Simulation summary

| Crystal | Theory | Remark | Result |
|---|---|---|---|
| amorphous Sb18Ge17Te65 | r2SCAN+rVV10 | a learned potential made the glass; this method failed its lab check; its conductivities tend to be low | Allen–Feldman κ at 600 K 0.156 W m⁻¹ K⁻¹ |
| amorphous Al53B26Na12Si9 oxide | r2SCAN+rVV10 | a learned potential made the glass; this method failed its lab check; its conductivities tend to be low | Allen–Feldman κ at 100 K 0.430 W m⁻¹ K⁻¹; Allen–Feldman κ at 150 K 0.617 W m⁻¹ K⁻¹; Allen–Feldman κ at 200 K 0.751 W m⁻¹ K⁻¹; Allen–Feldman κ at 250 K 0.848 W m⁻¹ K⁻¹; Allen–Feldman κ at 400 K 1.01 W m⁻¹ K⁻¹; Allen–Feldman κ at 500 K 1.07 W m⁻¹ K⁻¹ |
| amorphous Ge20S42Te38 | r2SCAN+rVV10 | a learned potential made the glass; the alloy has partly unmixed; this method failed its lab check; its conductivities tend to be low | Allen–Feldman κ at 600 K 0.145 W m⁻¹ K⁻¹ |
| Si₂₉.₄K₇.₈O₆₂.₈ glass | r2SCAN+rVV10 | a learned potential made the glass; this method failed its lab check; its conductivities tend to be low | Allen–Feldman κ at 600 K 0.948 W m⁻¹ K⁻¹ |
| GeSbSe glass (atomic ratio Ge:Sb:Se = 10:24:66) | r2SCAN+rVV10 | a learned potential made the glass; this method failed its lab check; its conductivities tend to be low | Allen–Feldman κ at 600 K 0.149 W m⁻¹ K⁻¹ |
| Zr₂₂.₈Sc₇.₆Al₂.₁Nb₂.₁O₆₅.₄ glass | r2SCAN+rVV10 | a learned potential made the glass; this method failed its lab check; its conductivities tend to be low | Allen–Feldman κ at 100 K 0.515 W m⁻¹ K⁻¹; Allen–Feldman κ at 150 K 0.748 W m⁻¹ K⁻¹; Allen–Feldman κ at 200 K 0.915 W m⁻¹ K⁻¹; Allen–Feldman κ at 250 K 1.03 W m⁻¹ K⁻¹; Allen–Feldman κ at 400 K 1.21 W m⁻¹ K⁻¹; Allen–Feldman κ at 500 K 1.27 W m⁻¹ K⁻¹ |
| GeSbTe glass (atomic ratio Ge:Sb:Te = 34:36:30) | r2SCAN+rVV10 | a learned potential made the glass; this method failed its lab check; its conductivities tend to be low | Allen–Feldman κ at 100 K 0.156 W m⁻¹ K⁻¹; Allen–Feldman κ at 150 K 0.163 W m⁻¹ K⁻¹; Allen–Feldman κ at 200 K 0.165 W m⁻¹ K⁻¹; Allen–Feldman κ at 250 K 0.166 W m⁻¹ K⁻¹; Allen–Feldman κ at 400 K 0.168 W m⁻¹ K⁻¹; Allen–Feldman κ at 500 K 0.168 W m⁻¹ K⁻¹ |
| amorphous Sb12Ge11As6Te71 | r2SCAN+rVV10 | a learned potential made the glass; this method failed its lab check; its conductivities tend to be low | Allen–Feldman κ at 600 K 0.149 W m⁻¹ K⁻¹ |
| Sn₂₀.₈W₅.₇Ge₅O₆₈.₆ glass | r2SCAN+rVV10 | a learned potential made the glass; this method failed its lab check; its conductivities tend to be low | Allen–Feldman κ at 600 K 0.688 W m⁻¹ K⁻¹ |
| Nb₁₂.₉Hf₉.₇La₆.₅Ti₃.₂O₆₇.₇ glass | r2SCAN+rVV10 | a learned potential made the glass; this method failed its lab check; its conductivities tend to be low | Allen–Feldman κ at 600 K 0.901 W m⁻¹ K⁻¹ |
| La₁₃Sc₉.₆Ti₈.₅Zr₅.₉O₆₂.₉ glass | r2SCAN+rVV10 | a learned potential made the glass; this method failed its lab check; its conductivities tend to be low | Allen–Feldman κ at 600 K 1.00 W m⁻¹ K⁻¹ |
| In₃₂.₆Sn₆.₂O₆₁.₂ glass | r2SCAN+rVV10 | a learned potential made the glass; this method failed its lab check; its conductivities tend to be low | Allen–Feldman κ at 600 K 0.911 W m⁻¹ K⁻¹ |